DFT results

TaHfV₂N₄ (tantalum hafnium vanadium nitride) (#25), on the lattice of TaNbV2N4 by optPBE-vdW => density of states within about 0.2 eV of the Fermi level 0.542 states/eV per atom
YAgAs (yttrium silver arsenide) (#187) by WC => density of states within about 0.2 eV of the Fermi level 0.554 states/eV per atom, mean Fermi velocity 4.464 10⁵ m/s
SrIrFeB₂ (strontium iridium iron boride) (#119) by vdW-DF => density of states within about 0.2 eV of the Fermi level 0.647 states/eV per atom, spin polarisation near the Fermi level -62.81 %, largest spin moment on one atom 0.891 μB
intermetallic GaAg₃ (#187) by DFT-PBEsol => density of states within about 0.2 eV of the Fermi level 0.218 states/eV per atom, Drude plasma energy (mean over directions) 7.263 eV, Drude plasma energy (in the basal plane) 7.082 eV, Drude plasma energy (along c) 7.612 eV, resistivity times mean free path, ρλ (mean over directions) 11.54 10⁻¹⁶ Ω m², resistivity times mean free path, ρλ (in the basal plane) 11.33 10⁻¹⁶ Ω m²
intermetallic AlZr₃Ti₂ (#123) by DFT (LDA) => density of states within about 0.2 eV of the Fermi level 1.270 states/eV per atom
SSnTe (#186), -1% uniaxial strain along [1-100] by DFT (LDA) => density of states within about 0.2 eV of the Fermi level 0.331 states/eV per atom
Ag₄SnSb (silver tin antimonide) (#123), +1% biaxial strain in the (110) plane by AM05 => density of states within about 0.2 eV of the Fermi level 0.329 states/eV per atom, energy relative to the unstrained cell 1.519 meV/atom, mean in-plane stress, positive in tension 1.295 GPa
VPt (P4/mmm), -2% biaxial strain in the (001) plane by LDA (VWN) => density of states within about 0.2 eV of the Fermi level 0.689 states/eV per atom, mean Fermi velocity 4.817 10⁵ m/s